r²SCAN+U run on spinel CdCr2O4 (Fd-3m, #227) finished: bulk modulus B = 186 GPa
r²SCAN+rVV10 run on Sr4UN4 (C2/m) finished: E_form = -1.14 eV/atom
DFT-r2SCAN run on orthorhombic LaPd2Ge (Pnma, #62), (2 0 1) surface plane finished: surface energy γ = 1.03 J/m^2
DFT-r2SCAN run on Ta2V3C4 (C2/m), interstitial Be finished: binding energy of a single interstitial Be atom = -2.13 eV, relaxation volume of one Be interstitial = 8.8 Å³, change in the cell's net magnetic moment due to a single beryllium interstitial = 0.00 μ_B